{"compound": "Ba3Ag3Au2", "space_group": "Cmcm", "method": "r2SCAN", "modulus of rigidity [GPa]": 15, "modulus of elasticity [GPa]": 39}
{"compound": "InGaTe", "space_group": "Imma", "method": "r2SCAN", "modulus of rigidity [GPa]": 13, "modulus of elasticity [GPa]": 34}
{"compound": "NiCoO3", "space_group": "R-3", "method": "r2SCAN", "modulus of rigidity [GPa]": 112, "modulus of elasticity [GPa]": 290}
{"compound": "silicon monosulfide", "space_group": "Cmc21", "method": "r2SCAN+rVV10", "modulus of rigidity [GPa]": 22, "modulus of elasticity [GPa]": 54}
{"compound": "Sn3WO6", "space_group": "R-3", "method": "r2SCAN", "modulus of rigidity [GPa]": 27, "modulus of elasticity [GPa]": 71}
{"compound": "olivine cobalt orthosilicate", "method": "r2SCAN", "modulus of rigidity [GPa]": 60, "modulus of elasticity [GPa]": 159, "experiment": "shear modulus = 62 GPa (olivine, single crystal, 298 K, isotropic average)"}
{"compound": "CuAl5Te8", "space_group": "P-42m", "method": "r2SCAN+rVV10", "modulus of rigidity [GPa]": 22, "modulus of elasticity [GPa]": 56}
{"compound": "Ca3Sb2O", "space_group": "Cmcm", "method": "r2SCAN+rVV10", "modulus of rigidity [GPa]": 29, "modulus of elasticity [GPa]": 72}
{"compound": "tetragonal silver indium selenide", "method": "r2SCAN+rVV10", "modulus of rigidity [GPa]": 12, "modulus of elasticity [GPa]": 34}
{"compound": "Y4CoGa3", "space_group": "Pmm2", "method": "r2SCAN", "modulus of rigidity [GPa]": 35, "modulus of elasticity [GPa]": 90}
{"compound": "AcGe3", "space_group": "P63/mmc", "method": "r2SCAN", "modulus of rigidity [GPa]": 32, "modulus of elasticity [GPa]": 83}
{"compound": "L12 yttrium trialuminide", "space_group": "Pm-3m", "method": "r2SCAN", "modulus of rigidity [GPa]": 70, "modulus of elasticity [GPa]": 165}
{"compound": "NbPtSi", "space_group": "Pnma", "method": "r2SCAN", "modulus of rigidity [GPa]": 91, "modulus of elasticity [GPa]": 241}
{"compound": "Ni4Cu3Si", "space_group": "I4/mmm", "method": "r2SCAN", "modulus of rigidity [GPa]": 69, "modulus of elasticity [GPa]": 186}
{"compound": "wolframite nickel tungstate", "method": "r2SCAN+U", "modulus of rigidity [GPa]": 75, "modulus of elasticity [GPa]": 196}
{"compound": "NaInP2Se6", "space_group": "Fdd2", "method": "r2SCAN", "modulus of rigidity [GPa]": 8, "modulus of elasticity [GPa]": 19}
{"compound": "MnFe5Ge3", "space_group": "P-31m", "method": "r2SCAN", "modulus of rigidity [GPa]": 29, "modulus of elasticity [GPa]": 80}
{"compound": "orthorhombic molybdenum hexafluoride", "method": "r2SCAN+rVV10", "modulus of rigidity [GPa]": 10, "modulus of elasticity [GPa]": 24}
{"compound": "Sc5Sb4Te", "space_group": "Immm", "method": "r2SCAN+rVV10", "modulus of rigidity [GPa]": 44, "modulus of elasticity [GPa]": 110}
{"compound": "ordered NbW0.5Mo0.5", "space_group": "Fm-3m", "method": "r2SCAN", "modulus of rigidity [GPa]": 78, "modulus of elasticity [GPa]": 210}
{"compound": "Na3Cu2GaO6", "space_group": "C2/m", "method": "r2SCAN", "modulus of rigidity [GPa]": 57, "modulus of elasticity [GPa]": 139}
{"compound": "K4MgI6", "space_group": "Im-3m", "method": "r2SCAN+rVV10", "modulus of rigidity [GPa]": 7, "modulus of elasticity [GPa]": 16}
{"compound": "Cu3Au7", "space_group": "C2/m", "method": "r2SCAN", "modulus of rigidity [GPa]": 28, "modulus of elasticity [GPa]": 80}
{"compound": "ordered Mg0.4Hg0.2Zn0.4Se", "space_group": "I-4m2", "method": "r2SCAN+rVV10", "modulus of rigidity [GPa]": 20, "modulus of elasticity [GPa]": 53}
{"compound": "La3NiSi3", "space_group": "Imm2", "method": "r2SCAN", "modulus of rigidity [GPa]": 34, "modulus of elasticity [GPa]": 88}
{"compound": "Zn3In2Se6", "space_group": "R3", "method": "r2SCAN", "modulus of rigidity [GPa]": 22, "modulus of elasticity [GPa]": 57}
{"compound": "Li4TaO5", "space_group": "C2/m", "method": "r2SCAN+rVV10", "modulus of rigidity [GPa]": 65, "modulus of elasticity [GPa]": 157}
{"compound": "CsMnVF6", "space_group": "Imma", "method": "r2SCAN+U", "modulus of rigidity [GPa]": 25, "modulus of elasticity [GPa]": 63}
{"compound": "Mn2FeGe3", "space_group": "Cmmm", "method": "r2SCAN", "modulus of rigidity [GPa]": 84, "modulus of elasticity [GPa]": 206}
{"compound": "ordered Mg0.25Zn0.75Se", "space_group": "I-42m", "method": "r2SCAN", "modulus of rigidity [GPa]": 26, "modulus of elasticity [GPa]": 68}
{"compound": "Ag2CdSiSeS3", "space_group": "Cm", "method": "r2SCAN+rVV10", "modulus of rigidity [GPa]": 15, "modulus of elasticity [GPa]": 42}
{"compound": "Ta2Fe3Ge", "space_group": "R-3m", "method": "r2SCAN", "modulus of rigidity [GPa]": 118, "modulus of elasticity [GPa]": 296}